Calculations on S incorporated on the O sublattice (site 1 of 3) in orthorhombic magnesium orthovanadate (space group Cmce, no. 64) (1-in-16 replacement) with PBEsol yield a substitutional energy of 4.06 eV.
With r2SCAN, we obtain for Ti substituting for Nb (14-fold site) in Nb3GaC (space group Cmcm) (1 in 18) a substitutional energy of -0.35 eV.